According to PBEsol, Ge7Si (space group Pmm2) (+3% biaxial strain in the (100) plane, other dimensions held) has a frequency of the lowest Γ-point optical mode (negative values denote imaginary frequencies) of 73.47 cm^-1.
According to PBE, a 2D sheet of BiIn$_{2}$SbTe$_{6}$ (+2% uniaxial strain along the shortest lattice vector, other dimensions fixed) has an average nearest-neighbor distance of 2.988 Å, a height difference Δz between the highest and lowest atoms of 7.215 Å, a shortest Sb nearest-neighbour distance of 2.945 Å and a d$_{max}$ from Sb to its first coordination shell of 3.279 Å.
At the PBE level, Tm2Mn3Ni9P7 (space group P-6) shows a lattice constant a of 9.142 Å and a c of 3.563 Å.
At the r²SCAN level, CoPtPdZn (space group Pmm2) (+2% biaxial strain in the (100) plane) shows a theoretical band gap of 0.00 eV.
At the HSE06@PBE level, ordered SrHf$_{0.5}$Zr$_{0.5}$O$_{3}$ (space group P2$_{1}$/c) ((001) in-plane biaxial strain of +2.4%) shows a theoretical minimum direct band gap of 5.486 eV.
At the HSE06@PBE level, cubic BaF$_{2}$ (-3% biaxial strain in (110), no Poisson relaxation) shows a theoretical band gap of 8.87 eV. Measurements on unstrained BaF2 (Fm-3m) find a band gap of 10.5 eV.
According to PBEsol, Ti3MoSi4 (space group Pmmm) (-0.75% biaxial strain in the (010) plane) has a d$_{max}$ from Si to its first coordination shell of 2.871 Å and a strain perpendicular to the (010) plane of 0.832 %.
At the PBEsol level, La2HgPbSi2 (space group Imm2) (under uniaxial strain of +1.5% in the [100] direction, other dimensions fixed) shows an average nearest-neighbor distance of 2.798 Å, a shortest Si nearest-neighbour distance of 2.483 Å and a d$_{max}$ from Si to its first coordination shell of 2.647 Å.
According to PBEsol, B2AlP2Sb (space group P3m1) has a m$_{h}$* (harmonic average over directions) of 0.279 m_0.
According to LDA, CuAuSb (space group P4/nmm) (remark: doubtful) has a density of states N(E) averaged over approximately E$_{F}$ ± 0.4 eV of 0.363 states/eV per atom.
According to MACE-MPA-0 (machine-learned potential), GeS (space group R3m) ((0001) in-plane biaxial strain of -3%) (remark: doubtful: it relaxed to a cell whose proportions differ from the given one's by over 8%) has a strain energy per atom of 6.751 meV atom⁻¹ and a mean in-plane stress σ$_{∥}$ (positive = tensile) of -1.614 GPa.
According to PBE0+D3(BJ)-ATM, ordered AlP$_{0.75}$Sb$_{0.25}$ (space group Cm) has a theoretical band gap of 1.98 eV.